DFT results

When S on As's site next to a vacancy of Ga in CuAu-I ordered InGaAs2 (space group P-4m2) (In and Ga in alternate (001) planes (the real alloy is mostly random), charge -2, Cs symmetry) is calculated with HSE06 at r2SCAN's lattice, the d(S–Ga) at the defect (64-atom host supercell, 1 k-point) is 2.364 Å.